Computed values

Crystal; Space group; Theory; Remark; Result
HgCd2SSe2; I-4m2; r2SCAN; -; softest optical mode frequency at q = 0 (negative if unstable) 22.95 1/cm
GeSi2O6; C2; PET-OMat-S (machine-learned potential); -; mean atomic volume 13.6 Å^3/atom
TaZrAlC3; C2/c; LDA; doubtful: it includes the strain energy of another functional's geometry; energy relative to the Imm2 ordering 7.564 meV atom⁻¹
Sn5C3Ge2; R3m; PET-OMat-S (machine-learned potential); without LO-TO splitting; highest Γ-point phonon frequency 605 1/cm